Formula & Space group & System & Theory & Remark & Formation energy E$_f$ [eV] \\
\hline
ordered LiCl$_{0.75}$Br$_{0.25}$ & R-3m & neutral chlorine-on-bromine antisite, 32-atom cell, μ$_i$ = μ$_i$(pure element) & r2SCAN & doubtful: it includes the strain energy of another functional's geometry & -0.45 \\